- ZrGeSi4O12 (C222): DFT-PBE (remark: doubtful: it includes the strain energy of another functional's geometry) E_mix (ref. ZrSi2O6 and GeSi2O6, both C222) 9.057 meV per atom